Simulation summary

PtCo in P4/nmm, (100) surface | r2SCAN meta-GGA | WF: 4.80 eV